Q: What does PBE give for ordered Sn<sub>0.25</sub>Ge<sub>0.5</sub>Si<sub>1.25</sub>C [Pm]?
A: The V/N is 14.3 Å³/atom.

Q: What does LDA give for substitutional Al on the Ge site (Al<sub>Ge</sub>) in LaPd<sub>2</sub>Ge<sub>2</sub> [Fmmm] (doped with 25% aluminum, biaxially strained by +1.6% in the ordered crystal's own (110) plane)?
A: The density of states N(E) averaged over approximately E<sub>F</sub> ± 0.4 eV is 0.659 states/eV per atom.

Task: estimate the vdW-DF-cx result for Sb<sub>4</sub>AsTe<sub>4</sub>Br [Cm] (remark: doubtful: the gap is so narrow that the bands may be inverted).
Answer: effective mass of electrons 0.22 m_e

Task: estimate the rev-vdW-DF2 result for the (10-10) facet of CoNi<sub>2</sub>Al<sub>3</sub> [P-3m1] (d<sub>slab</sub> = 17.5 Å) (remark: doubtful: it includes the strain energy of another functional's geometry).
Answer: surface energy σ 2.20 J/m^2

Q: What does PBE give for AgHf<sub>2</sub>N<sub>3</sub> [R-3m]?
A: The calculated E<sub>gap</sub> is 1.72 eV.

Task: estimate the PBE result for substitutional Ba on the K site (Ba<sub>K</sub>) in KNbO<sub>2</sub>S [P4mm] (1/6 substitution).
Answer: length of lattice vector a 3.867 Å, lattice parameter c 6.321 Å, ⟨d⟩ from the doped site to its 8 NNs 2.946 Å and relative change in volume per atom -0.150 %

Q: What does PBE give for the (001) facet of bcc Hg (d<sub>slab</sub> = 7.6 Å)?
A: The valence band maximum below the vacuum level is 5.34 eV.

Q: What does PET-OMat-S (machine-learned potential) give for a neutral Ar interstitial (Ar<sub>i</sub>) in In<sub>2</sub>AlP<sub>3</sub> [P3m1] (24-site supercell, all Δμ = 0 relative to the elemental phases)?
A: The defect formation energy is 4.18 eV.

Q: What does PBEsol give for substitutional Co on the Cr site (Co<sub>Cr</sub>) in calcite-type CrBO<sub>3</sub> (1/8 substitution)?
A: The net spin magnetic moment per cell is 21 μB and the largest on-site spin moment is 2.406 μB.

Task: estimate the PBE result for the (11-20) surface of MgIn2TiN4 [P-6m2] (8.8 Å film).
Answer: electron affinity 3.99 eV

Q: What does PBE give for a neutral Cu interstitial (Cu<sub>i</sub>) in ordered Si<sub>0.5</sub>Ge<sub>0.5</sub> [I-4m2] (30-atom cell, Si-rich growth conditions)?
A: The defect formation energy is 1.58 eV.

Task: estimate the rigid-ion Morse (force field) result for the (100) facet of ordered Si<sub>0.5</sub>Ge<sub>0.5</sub>O<sub>2</sub> [Cmmm] (d<sub>slab</sub> = 6.1 Å).
Answer: surface energy σ 1.80 J/m^2

Q: What does PBE give for Hf<sub>4</sub>C<sub>3</sub>N [R-3m] (biaxially strained by -0.5% in the (0001) plane ({111} in cubic notation))?
A: The density of states N(E) averaged over approximately E<sub>F</sub> ± 0.4 eV is 0.154 states/eV per atom.

Task: estimate the PBEsol result for the (11-20) facet of TaNbN [P3m1] (d<sub>slab</sub> = 6.2 Å).
Answer: electron work function 3.69 eV

Task: estimate the PBEsol result for the (100) surface of Pd2Ni5 [C2/m] (4.0 Å film).
Answer: mean nearest-neighbour distance 2.397 Å, vertical distance between the film's topmost and bottommost nuclei 2.815 Å and shortest interatomic contact 2.346 Å

Q: What does PBEsol give for the (11-20) facet of SrCuSb [P6<sub>3</sub>/mmc] (d<sub>slab</sub> = 8.9 Å)?
A: The valence band maximum below the vacuum level is 3.71 eV.

Task: estimate the PBEsol result for the (110) facet of chalcopyrite AgInS<sub>2</sub> [I-42d] (d<sub>slab</sub> = 6.2 Å).
Answer: valence band maximum below the vacuum level 5.84 eV

Q: What does SevenNet-l3i5 (machine-learned potential) give for ordered YTa<sub>0.5</sub>Nb<sub>0.5</sub>O<sub>4</sub> [C2]?
A: The v<sub>t</sub> (polycrystal) is 3.074 km/s and the Θ<sub>D</sub> (elastic) is 438.6 K.

Task: estimate the vdW-DF-cx result for neutral antisite In on the As sublattice (In<sub>As</sub>) in In<sub>2</sub>NAs [R3m] (supercell size: 28 atoms).
Answer: density of states N(E) averaged over approximately E<sub>F</sub> ± 0.4 eV 0.170 states/eV per atom

Task: estimate the PBE result for a neutral Cu interstitial (Cu<sub>i</sub>) in ordered CdAs<sub>0.5</sub>P<sub>1.5</sub> [C2] (24-site supercell, all Δμ = 0 relative to the elemental phases) (remark: doubtful: it includes the strain energy of another functional's geometry).
Answer: defect formation energy 0.98 eV

Q: What does PBEsol give for substitutional Ga on the Si site (Ga<sub>Si</sub>) in ordered CdGe<sub>0.5</sub>Si<sub>0.5</sub>O<sub>3</sub> [R3] (1/4 substitution)?
A: The substitution energy is 4.48 eV.

Q: What does PET-MAD-S 1.6 (machine-learned potential) give for neutral antisite As on the Al sublattice (As<sub>Al</sub>) in rock salt AlAs [Fm-3m] (54-atom cell, Al-rich growth conditions)?
A: The defect formation energy is 1.59 eV.

Q: What does HSE06@PBE give for the (0001) facet of α-quartz SiO<sub>2</sub> [P3<sub>2</sub>21] (d<sub>slab</sub> = 9.2 Å)?
A: The valence band maximum below the vacuum level is 9.79 eV.
Measurements on SiO2 (amorphous) find an ionisation energy of 9.4 eV.

Task: estimate the PBEsol result for Sc2O2Se [I4/mmm].
Answer: volumetric mass density 4.630 g/cc, mean nearest-neighbour distance 2.267 Å and mean separation ⟨d⟩ between scandium and its 4 closest neighbors 2.058 Å